{"formula": "PbLi3", "sg": "No. 225", "xc": "DFT (PBEsol)", "density of states within about 0.2 eV of the Fermi energy [states/eV per atom]": 0.320, "avg. Fermi velocity v_F [10⁵ m/s]": 8.326, "shear modulus (VRH average) [GPa]": 18.05, "isotropic Young's modulus in the Voigt–Reuss–Hill (VRH) scheme [GPa]": 44.55, "stiffness matrix element C11 [GPa]": 36.98, "stiffness matrix element C12 [GPa]": 23.33}
{"formula": "GeSi7C8", "sg": "P3m1", "xc": "GLLB-SC", "electron effective mass m* [m_0]": 0.36}
{"formula": "ordered Si0.5Ge0.5", "sg": "No. 8", "case": "-3% uniaxial strain along [100]", "xc": "Tersoff (force field)", "atomic volume [A^3/atom]": 20.9}
{"formula": "LiCu2F5", "sg": "Cmcm", "case": "+2.4% uniaxial strain along [001]", "xc": "DFT (PBEsol)", "magnetic moment [μ_B/atom]": 0.25}
{"formula": "Zr2CaPbO6", "sg": "No. 121", "xc": "SCAN", "remark": "doubtful: it includes the strain energy of another functional's geometry", "formation energy [eV/atom]": -3.18}
{"formula": "LuNbO4", "sg": "I41/amd", "xc": "hybrid DFT (HSE06)", "calculated minimum direct energy gap [eV]": 5.586}
{"formula": "gamma-germanium nitride", "sg": "No. 227", "xc": "PET-MAD-S 1.6 (machine-learned potential)", "E − E(I-43d) [meV atom⁻¹]": 51.68}
{"formula": "Ti3Sr2BaO9", "sg": "No. 164", "case": "-1% biaxial strain in the (11-20) plane", "xc": "DFT (PBEsol)", "strain along the (11-20) plane normal [%]": 0.632}
{"formula": "ordered Mg0.5Zn0.5Al2O4", "sg": "No. 216", "xc": "rigid-ion Morse (force field)", "atomic volume [A^3/atom]": 9.4}
{"formula": "Co3Nd2Si5", "sg": "No. 72", "xc": "DFT (PBE)", "atomic volume [A^3/atom]": 15.7}
{"formula": "titanium nitride", "sg": "No. 225", "case": "on the lattice of TiC", "xc": "DFT (PBE)", "density of states within about 0.2 eV of the Fermi energy [states/eV per atom]": 0.462, "avg. Fermi velocity v_F [10⁵ m/s]": 6.583, "Drude plasma energy ħω_p averaged over directions [eV]": 7.285, "ρ_0λ averaged over transport directions [10⁻¹⁶ Ω m²]": 6.289, "experimental value": "unstrained TiN (Fm-3m): plasma energy = 7 eV"}
{"formula": "Sn3Ge3N8", "sg": "Pm", "xc": "DFT (PBE)", "formation energy [eV/atom]": 0.22}
{"formula": "BiSbSe3", "sg": "No. 160", "xc": "PET-OMAD-S+D3(BJ) (machine-learned potential)", "atomic volume [A^3/atom]": 25.7}
{"formula": "ordered W0.5Mo0.5Te2", "sg": "No. 31", "case": "-0.5% biaxial strain in the (001) plane", "xc": "PBE+D3(BJ)", "density of states within about 0.4 eV of the Fermi energy [states/eV per atom]": 0.323, "strain energy [meV atom⁻¹]": 0.571, "⟨σ_∥⟩ (tension positive) [GPa]": -0.736}
{"formula": "PbZrBa2O6", "sg": "No. 225", "xc": "optB88-vdW", "Poisson's ratio (Voigt–Reuss–Hill average)": 0.251, "polycrystalline longitudinal sound velocity [km s⁻¹]": 5.815, "polycrystalline transverse sound velocity [km s⁻¹]": 3.354, "θ_D from the mean sound velocity [K]": 442.4}
{"formula": "ordered Mg0.5Zn0.5O", "sg": "No. 156", "case": "at 10 GPa", "xc": "DFT (PBE)", "calculated energy band gap [eV]": 1.64, "experimental value": "Mg0.5Zn0.5O (alloy): band gap = 4.5 eV (film, metastable solid solution)"}